Computed values

GGA-PBEsol gives PbCd3S4 (010) [Cm, No. 8] (film 6.3 angstroms in thickness) a VBM depth below vacuum of 5.20 eV. r2SCAN+SOC gives a neutral H interstitial defect (H_i) in Pt5GaAs [P4/mmm, No. 123] (cell size N_atoms = 28) a DOS near EF (about ±0.4 eV) of 0.288 states/eV per atom.